First-principles data

At the HSE06+D3 level, ordered CuI0.5Br0.5 in P4/nmm, no. 129 shows a calculated E_gap of 2.52 eV. According to r2SCAN+rVV10, Ce3B2C3 in Cmmm, no. 65 has a calculated E_gap of 0.00 eV. According to HSE06, Li2PbF6 in P42/mnm, no. 136 has a calculated E_gap of 5.40 eV. According to TASK, GaTeCl in Pnnm, no. 58 has a calculated E_gap of 3.07 eV. According to HSE06, double perovskite Ba2ZnUO6 has a calculated E_gap of 3.60 eV. According to G0W0 with spin-orbit coupling, TlBi2Cl7 in P-1, no. 2 has a calculated E_gap of 4.30 eV. At the HSE06 level, orthorhombic InS shows a calculated E_gap of 1.80 eV. In experiments on it, the band gap is 1.9 eV (orthorhombic). According to HSE06, AlB4O6N in P63mc has a calculated E_gap of 9.66 eV.